Calculated properties

Within DFT-HSE06, K2ThI6 (P-31m) is found to have a theoretical direct band gap of 4.34 eV.

Within DFT-HSE06, Cd3V2O8 (cadmium vanadium oxide) (C2/m) is found to have a theoretical bandgap of 3.9 eV.